| Formula | System | Theory | Remark | Reaction energy per additional molecule as coverage goes from 2.74 to 4.11 nm⁻² (negative if favourable) [eV] |
|---|---|---|---|---|
| bare α-Al2O3(1-102) | ordered monolayer of the thiol C12H26S (R-SH → RS* + H*, R = dodecyl, H* on a surface anion) | r²SCAN+rVV10 on rev-vdW-DF2 geometries | not checked against measurements; a small difference, which magnifies errors | -3.1 |